Calculated properties

r2SCAN meta-GGA predicts that NaTi(CN2)2 in No. 166 has a crystal density of 2.70 g/cm³, a decomposition energy (negative if stable) of 106 meV/atom and a cohesion energy of 5.59 eV/atom.